SnGeTe2 in Cm, monoclinic, (010) surface plane, slab thickness = 6.4 Å by HSE03 => valence band maximum below the vacuum level 4.64 eV
zincblende CdSe, (110) surface plane, slab thickness = 10.8 Å by GGA-PBEsol => valence band maximum below the vacuum level 5.65 eV; vs experiment: CdSe (wurtzite, P63mc): ionisation energy = 6.62 eV ((110) face, photothreshold)
PbSiGe2 in Pmn2_1, orthorhombic, (100) surface plane, slab thickness = 4.2 Å by LDA => valence band maximum below the vacuum level 4.61 eV
chalcopyrite CdGeAs2, (110) surface plane, slab thickness = 8.6 Å by BLYP => valence band maximum below the vacuum level 4.74 eV
InBi in F-43m, (110) surface, 9.5 Å film by GGA-PBEsol => valence band maximum below the vacuum level 4.15 eV
GeSi2N4 in P2_1/m, monoclinic, (010) surface plane, slab thickness = 7.4 Å by LDA => valence band maximum below the vacuum level 6.07 eV
beta-Ge3N4 in P63/m, (0001) surface, 7.8 Å film by PBE0@PBE => valence band maximum below the vacuum level 7.18 eV
orthorhombic AgInS2, (100) surface plane, slab thickness = 10.5 Å by r²SCAN+rVV10 => valence band maximum below the vacuum level 5.93 eV
zincblende InSb in F-43m, cubic, (110) surface plane, slab thickness = 4.7 Å by BLYP => valence band maximum below the vacuum level 4.54 eV; vs experiment: ionisation energy = 4.77 eV (single crystal, (110) face, 300 K, p-type, 5e14 cm-3, photoelectric emission)
rock-salt AgCl in Fm-3m, (001) surface, 5.4 Å film by LDA => valence band maximum below the vacuum level 6.09 eV; vs experiment: AgCl (Fm-3m): ionisation energy = 6 eV (photoemission threshold)
Ge5C in Imm2, orthorhombic, (100) surface plane, slab thickness = 3.8 Å by GGA-PBE => valence band maximum below the vacuum level 4.78 eV
BNbO4 in I41/amd, (110) surface, 4.4 Å film by GGA-PBE => valence band maximum below the vacuum level 7.89 eV